Calculated properties

We ran Tersoff (force field) on wurtzite Si0.5Ge0.5 and found that its atomic volume is 21.3 A^3/atom. When cubic rubidium trifluorocadmate is calculated with PBE+SOC, the computed band-gap energy is 3.20 eV. We ran PBE+U on VPtCa3O6 in R-3c and found that its heat of formation is -2.50 eV/atom. We ran PBEsol on ordered Ge0.5Si0.5O2 in P321 (under uniaxial strain of +2% in the [0001] direction) and found that its strain energy per atom is 3.599 meV atom⁻¹ and its stress along the uniaxial loading direction (positive for tension) is 3.512 GPa.